Q: What does r2SCAN give for one absorbed water molecule (undissociated or split into a hydroxyl pair) in an amorphous oxide with cation ratio In:Ga:Zn = 4:2:3 (at a site beside a void where it rests at charge 0 as two hydroxyls, with O bonded to In at 2.19 Å, In at 2.19 Å, Ga at 2.29 Å, and O bonded to In at 2.13 Å, In at 2.16 Å, Fermi level at the conduction band minimum, against water vapour) (remark: a learned potential made the glass; not checked against measurements, and a related check on crystals missed; without dispersion; one site in one model)?
A: The formation energy of the defect in the 0 charge state is -0.86 eV.

Task: estimate the r²SCAN-D4//ωB97X-D3(BJ) result for the gas-phase dissociative ionization e⁻ + AlMe(CF3) → Al(CF3)⁺ + CH3 + 2 e⁻ (remark: not checked against measurements).
Answer: thermochemical reaction threshold ΔE(0 K) 10.40 eV

Q: What does r²SCAN+rVV10 give for a Pbcn HfO$_2$ (110) slab in vacuum (4 cation layers) (indexing cell 4.9 Å × 5.7 Å × 5.2 Å, H$_2$O uptake of 2 per 39 Å² per side) (remark: not checked against measurements)?
A: The energy measured from the monoclinic (P21/c) bulk and a reservoir of free H$_2$O at 0 K is 143.3 meV per cation and the parent bulk phase energy with the monoclinic (P21/c) bulk set to zero is 120.4 meV per cation.

Task: estimate the rev-vdW-DF2 result for HCl_ads → Cl_ads + H_ads on the (111) surface of rhodium (remark: not checked against measurements).
Answer: ΔE$_{rxn}$ (species adsorbed separately) -1.52 eV